Simulation summary

orthorhombic radium magnesium antimonide (Ra$_2$MgSb$_2$) (space group Ibam, no. 72) was studied in DFT (PBEsol), where its calculated widest gap near the Fermi level equals 0.664 eV and its calculated gap between filled and empty levels equals 0.664 eV.
Within HSE06 hybrid DFT, monoclinic rubidium thallium oxide (RbTlO) (space group C2/m, no. 12) is found to have a calculated widest gap near the Fermi level of 1.953 eV and a calculated gap between filled and empty levels of 1.953 eV.
zinc-blende cadmium telluride (space group F$\bar{4}$3m, no. 216) was studied in r2SCAN meta-GGA, where its calculated widest gap near the Fermi level equals 1.150 eV and its calculated gap between filled and empty levels equals 1.150 eV. When it is measured, the band gap is 1.5 eV (sphalerite, at Γ).
Within r2SCAN meta-GGA, tetragonal MgZnSi$_2$P$_4$ (space group I$\bar{4}$, no. 82) is found to have a calculated widest gap near the Fermi level of 1.592 eV and a calculated gap between filled and empty levels of 1.592 eV.